Computed values

At the r2SCAN meta-GGA level, As4K2LiTi3 (C222, #21) shows a formation energy of -0.84 eV/atom.

At the r2SCAN meta-GGA level, C2HfMo (Pnma, #62) shows a formation energy of -0.48 eV/atom.